Computed values

[PBE0] NiCdCl4 in C2/m, #12, -1.2% uniaxial strain along [010]: net moment = 0.33 μB per atom